Computed values

[DFT (r2SCAN)] Ba2O9Ta5 in #123: elongation of the equilibrium shape = 1, flatness of the equilibrium shape = 1.22, share of the equilibrium shape on its main form of face = 31 %, mean surface energy of the equilibrium shape = 1.44 J/m², formation energy of a 5 nm particle = -2.672 eV per atom, sphericity of the equilibrium shape = 0.90
[DFT (r2SCAN)] Al6O11Sr2 in #58: elongation of the equilibrium shape = 1.01, flatness of the equilibrium shape = 1.13, share of the equilibrium shape on its main form of face = 17 %, mean surface energy of the equilibrium shape = 1.71 J/m², formation energy of a 5 nm particle = -3.172 eV per atom, sphericity of the equilibrium shape = 0.95
[DFT (r2SCAN)] N5Ti6 in #12: elongation of the equilibrium shape = 1.03, flatness of the equilibrium shape = 1, share of the equilibrium shape on its main form of face = 67 %, mean surface energy of the equilibrium shape = 1.654 J/m², formation energy of a 5 nm particle = -1.695 eV per atom, sphericity of the equilibrium shape = 0.81
[r²SCAN+rVV10] Cd2SnSiP4 in I-4: elongation of the equilibrium shape = 1.01, flatness of the equilibrium shape = 1, share of the equilibrium shape on its main form of face = 32 %, mean surface energy of the equilibrium shape = 0.93 J/m², formation energy of a 5 nm particle = -0.050 eV per atom, sphericity of the equilibrium shape = 0.96
[r²SCAN+D4] BTb in #63: elongation of the equilibrium shape = 1.04, flatness of the equilibrium shape = 1.76, share of the equilibrium shape on its main form of face = 33 %, mean surface energy of the equilibrium shape = 1.31 J/m², formation energy of a 5 nm particle = -0.278 eV per atom, sphericity of the equilibrium shape = 0.89
[DFT (r2SCAN)] Dy3Sc2Se7 in C2/m: elongation of the equilibrium shape = 1.02, flatness of the equilibrium shape = 1.154, share of the equilibrium shape on its main form of face = 44 %, mean surface energy of the equilibrium shape = 0.57 J/m², formation energy of a 5 nm particle = -1.969 eV per atom, sphericity of the equilibrium shape = 0.89
[r²SCAN+rVV10] CaCu6Ge2 in #123: elongation of the equilibrium shape = 1, flatness of the equilibrium shape = 1.233, share of the equilibrium shape on its main form of face = 23 %, mean surface energy of the equilibrium shape = 1.46 J/m², formation energy of a 5 nm particle = -0.020 eV per atom, sphericity of the equilibrium shape = 0.97
[r²SCAN+rVV10] BiGdTe3 in #160: elongation of the equilibrium shape = 1
[DFT (r2SCAN)] Al4CeRhSi2 in #123: elongation of the equilibrium shape = 1, flatness of the equilibrium shape = 1.344, mean surface energy of the equilibrium shape = 1.17 J/m², formation energy of a 5 nm particle = -0.499 eV per atom, sphericity of the equilibrium shape = 0.93
[DFT (r2SCAN)] ScRuGe in P-62m: elongation of the equilibrium shape = 1, flatness of the equilibrium shape = 1.14, share of the equilibrium shape on its main form of face = 58 %, mean surface energy of the equilibrium shape = 1.914 J/m², formation energy of a 5 nm particle = -0.608 eV per atom, sphericity of the equilibrium shape = 0.95
[DFT (r2SCAN)] α-GaPO4 in P3121 (remark: with most of the surface rearranged): elongation of the equilibrium shape = 1, flatness of the equilibrium shape = 1.07, share of the equilibrium shape on its main form of face = 96 %, mean surface energy of the equilibrium shape = 0.74 J/m², formation energy of a 5 nm particle = -2.216 eV per atom, sphericity of the equilibrium shape = 0.82
[DFT (r2SCAN)] SiVZr in #129: elongation of the equilibrium shape = 1, flatness of the equilibrium shape = 1.064, mean surface energy of the equilibrium shape = 2.30 J/m², formation energy of a 5 nm particle = -0.514 eV per atom, sphericity of the equilibrium shape = 0.95
[r²SCAN+rVV10] Bi6In2Sr5 in #55: elongation of the equilibrium shape = 1.1, flatness of the equilibrium shape = 1.3, share of the equilibrium shape on its main form of face = 35 %, mean surface energy of the equilibrium shape = 0.60 J/m², formation energy of a 5 nm particle = -0.687 eV per atom, sphericity of the equilibrium shape = 0.93
[r²SCAN+rVV10] Ho3Se2Te2 in #12: elongation of the equilibrium shape = 1.01, flatness of the equilibrium shape = 1.21, share of the equilibrium shape on its main form of face = 60 %, mean surface energy of the equilibrium shape = 0.58 J/m², formation energy of a 5 nm particle = -1.765 eV per atom, sphericity of the equilibrium shape = 0.83
[DFT (r2SCAN)] MgFeSn4 in I4/mcm: elongation of the equilibrium shape = 1, flatness of the equilibrium shape = 1.107, share of the equilibrium shape on its main form of face = 30 %, mean surface energy of the equilibrium shape = 0.62 J/m², formation energy of a 5 nm particle = 0.183 eV per atom, sphericity of the equilibrium shape = 0.96
[DFT (r2SCAN)] C2SiZr4 in #63: elongation of the equilibrium shape = 1.07, flatness of the equilibrium shape = 1.03, share of the equilibrium shape on its main form of face = 48.7 %, mean surface energy of the equilibrium shape = 1.92 J/m², formation energy of a 5 nm particle = -0.631 eV per atom, sphericity of the equilibrium shape = 0.89
[r²SCAN+rVV10] Bi2Ti4Zn in #140: elongation of the equilibrium shape = 1.21, flatness of the equilibrium shape = 1, share of the equilibrium shape on its main form of face = 46 %, mean surface energy of the equilibrium shape = 1.26 J/m², formation energy of a 5 nm particle = -0.080 eV per atom, sphericity of the equilibrium shape = 0.93
[DFT (r2SCAN)] Mn2O16P5 in #13: elongation of the equilibrium shape = 1.01, flatness of the equilibrium shape = 1.14, share of the equilibrium shape on its main form of face = 42 %, mean surface energy of the equilibrium shape = 0.617 J/m², formation energy of a 5 nm particle = -2.168 eV per atom, sphericity of the equilibrium shape = 0.88
[r²SCAN+rVV10] Cu3S4Ti in #121 (remark: with most of the surface rearranged): elongation of the equilibrium shape = 1, flatness of the equilibrium shape = 1.06, mean surface energy of the equilibrium shape = 0.61 J/m², formation energy of a 5 nm particle = -0.642 eV per atom, sphericity of the equilibrium shape = 0.95, share of the equilibrium shape on {001} = 13.9 %
[r²SCAN+U] MoO3Y in #62: elongation of the equilibrium shape = 1.01, flatness of the equilibrium shape = 1.04, share of the equilibrium shape on its main form of face = 53 %, mean surface energy of the equilibrium shape = 1.66 J/m², formation energy of a 5 nm particle = -2.802 eV per atom, sphericity of the equilibrium shape = 0.94
[r²SCAN+rVV10] Pt4Th3Zn4 in #71: elongation of the equilibrium shape = 1.01, flatness of the equilibrium shape = 1.072, share of the equilibrium shape on its main form of face = 32 %, mean surface energy of the equilibrium shape = 1.57 J/m², formation energy of a 5 nm particle = -0.706 eV per atom, sphericity of the equilibrium shape = 0.96
[r²SCAN+rVV10] Gd3YO6 in R-3: elongation of the equilibrium shape = 1, flatness of the equilibrium shape = 1.01, share of the equilibrium shape on its main form of face = 23 %, mean surface energy of the equilibrium shape = 1.46 J/m², formation energy of a 5 nm particle = -3.616 eV per atom, sphericity of the equilibrium shape = 0.943
[DFT (r2SCAN)] Li4MgSi in #191: elongation of the equilibrium shape = 1, flatness of the equilibrium shape = 1.074, share of the equilibrium shape on its main form of face = 39 %, mean surface energy of the equilibrium shape = 0.71 J/m², formation energy of a 5 nm particle = -0.107 eV per atom, sphericity of the equilibrium shape = 0.95
[DFT (r2SCAN)] Cu3Ga5Y2 in #72: elongation of the equilibrium shape = 1.04, flatness of the equilibrium shape = 1.04, share of the equilibrium shape on its main form of face = 24 %, mean surface energy of the equilibrium shape = 1.326 J/m², formation energy of a 5 nm particle = -0.358 eV per atom, sphericity of the equilibrium shape = 0.95